First-principles data

* AgGdLi₈ [P4/mmm]: r2SCAN magnetic moment 0.00 μB per atom
* Prussian blue analogue C₆CdN₆Pd: r2SCAN magnetic moment 0.00 μB per atom
* MgMnO2 [R-3m]: PBE magnetic moment 0.00 μB per atom
* Sr2NiTaO6 [I4/m]: r2SCAN+U (remark: the magnetic order is undecided) magnetic moment 0.00 μB per atom
* Cu₂Te [P6/mmm]: r2SCAN magnetic moment 0.00 μB per atom
* spinel MgS₄Y₂: r2SCAN magnetic moment 0.00 μB per atom
* Ge₂MgY₂ [P4/mbm]: r2SCAN magnetic moment 0.00 μB per atom
* TaOF3 [P21]: r2SCAN+rVV10 magnetic moment 0.00 μB per atom